{"formula": "α-quartz SiO2", "sg": "P3221", "case": "B on Si's site, net spin 2 μB at charge +1 and 1 μB at charge 0, in a metastable form at charge 0", "xc": "DD-r²SCAN", "remark": "the same atoms are lower as another defect; such values missed their lab check", "PL FWHM (0 K, electron capture, initial charge +1) [eV]": 0.64}
{"formula": "bare Mo(110)", "case": "reaction MoO2Cl2 → MoO2Cl* + Cl* at a full inhibitor layer of acetylacetone (enol) (bound by Hacac → C5H7O2* + ½ H2; 3.3 per nm²), less one molecule per cell,, 1.54 nm² cell", "xc": "rev-vdW-DF2//r²SCAN+rVV10", "remark": "not checked against measurements; its electronic state is in doubt", "energy of the adsorbed products relative to the separated reactants [eV]": -2.36}
{"formula": "2-atom antimony cluster on the (111) surface of copper", "case": "unreacted with the surface", "xc": "GGA-PBEsol", "remark": "the same calculation in r2SCAN+rVV10 missed its lab check", "energy of the heaped or upright form less the flat-lying form [eV]": 2.27}
{"formula": "ion-pair production in the gas phase (e + RhHCl → RhCl⁺ + H⁻ + e)", "xc": "r²SCAN-D4//ωB97X-D3(BJ)", "remark": "not checked against measurements", "thermochemical threshold at 0 K [eV]": 10.77}
{"formula": "zincite (ZnO)", "case": "F_O center", "xc": "DD-RSH-CAM", "remark": "a further charge may be stable; this method missed its lab check", "highest stable charge state [e]": 1, "lowest thermodynamically stable charge state [e]": 0.00}
{"formula": "Lu3Ni8Al", "sg": "P63/mmc", "case": "r2SCAN structure", "xc": "r²SCAN + spin-orbit coupling + Boltzmann transport with a constant mean free path", "remark": "the same calculation in r2SCAN missed its lab check", "apparent carrier concentration from the magnitude of the mean Hall coefficient at 295 K [×10²² cm⁻³]": 1.72, "Hall mobility μ_H at 295 K per nanometer of mean free path [cm2/V·s]": 1.85}
{"formula": "substrate-free Hf0.5Zr0.5O2 film with a thickness of 5 cation layers, cut parallel to the (101) plane of the polar Pca21 crystal", "case": "P ∥ c, alternating Hf/Zr planes, unpassivated", "xc": "r²SCAN on r²SCAN+rVV10 geometries", "remark": "not checked against measurements; it may have no barrier to the lower form; only metastable", "ΔE_vac (P+ surface minus P− surface) [eV]": -1.03}
{"formula": "gas-phase reaction between SiF4 and atomic H yielding SiF3 and HF by abstraction", "xc": "PW6B95-D3(BJ)//ωB97X-D3(BJ)", "ΔH_rxn at 298 K [kJ mol⁻¹]": 113.4}
{"formula": "near-interface oxygen vacancy in a-Al2O3/a-InGaZnO4", "case": "3.9 Å deep in the a-InGaZnO4 layer measured from interface 2, bonded to 3 Ga and 1 Zn", "xc": "HSE", "remark": "one site in one model", "total spin magnetic moment (q = +2) [μ_B]": 0.00, "shortest Ga-Zn distance across the vacancy in charge state +2 [Å]": 2.80}
{"formula": "(-111)-oriented monoclinic ZrO2 after surface hydroxylation (4.5 × 10¹⁴ OH/cm² in bridging sites)", "case": "C atom (bonded to 3 H and C) of intact adsorbed acetic acid, surface coverage 0.75 nm⁻²", "xc": "HSE06 ΔSCF on r²SCAN+rVV10 geometries", "remark": "not checked against measurements; at best metastable, as a reacted form is lower; a bond of the surface opens", "C 1s binding energy minus that of C bonded to 3 H and C in gaseous AcOH [eV]": -1.28}
{"formula": "SiCl2 adsorbed on monolayer MoS2 (freestanding)", "case": "adsorbed as the whole molecule, 0.72 per square nanometre", "xc": "HSE06-D3//r²SCAN+rVV10", "remark": "not checked against measurements", "adsorption energy (negative if bound) [eV]": -0.81}
{"formula": "FSG (SiOF) with 7 at.% F (modeled as Si36F8O68)", "case": "one Ne atom, most stable site in a single supercell, center 3.03 Å from the nearest unperturbed host atom, shortest guest–host distance d(Ne–F) = 3.03 Å, static", "xc": "r²SCAN+rVV10", "remark": "the glass is a bond-switching model", "highest harmonic eigenfrequency of the guest with the glass immobilised [1/cm]": 70, "2nd largest harmonic wavenumber of the guest species with the host immobilized [1/cm]": 50, "rigid-host harmonic frequency ω of guest mode 3 (in descending order of frequency) [1/cm]": 30}